Calculated properties

We ran r2SCAN meta-GGA on BaPbO3 in Imma and found that its calculated largest spacing between adjacent energy levels near the Fermi level is 0.301 eV and its calculated HOMO-LUMO energy gap ΔEHL is 0.301 eV.